DFT results

Na2BaSrB2O6 (Cm); HSE06; mean electron effective mass 0.51 m_e
Na$_{2}$CAs$_{2}$ (I4/mmm, tetragonal); PBEsol (remark: doubtful); mean electron effective mass 0.40 m_e
half-Heusler TiPtGe (F-43m), +1.5% uniaxial strain along [110]; PBEsol (remark: doubtful); mean electron effective mass 0.54 m_e
Ba3PbW2O6F8 (P1); PBEsol (remark: doubtful); mean electron effective mass 2.10 m_e
TiCdBaSe$_{4}$ (P2$_{1}$/m, monoclinic), under biaxial strain of +1% in the (100) plane; r²SCAN (remark: doubtful); mean electron effective mass 1.64 m_e
SnPb$_{2}$SrTe$_{3}$S (Pm, monoclinic), [100] axis strained uniaxially by +1%; HSE06; mean electron effective mass 0.32 m_e
TeAsBr (C2/m); HSE06+D3; mean electron effective mass 0.26 m_e
Ta$_{2}$HfBaO$_{8}$ (P-3m1, trigonal); PBEsol; mean electron effective mass 0.96 m_e
ordered Ga$_{0.875}$Al$_{0.125}$S (P3m1, trigonal); r2SCAN+D3(BJ); mean electron effective mass 0.67 m_e
SO$_{2}$ (Aea2, orthorhombic), [010] axis strained uniaxially by -2%; rev-vdW-DF2; mean electron effective mass 2.46 m_e
LiBiO2 (P63/mmc); PBEsol; mean electron effective mass 0.40 m_e
NbHfSrNaO$_{6}$ (F-43m, cubic); r²SCAN; mean electron effective mass 0.52 m_e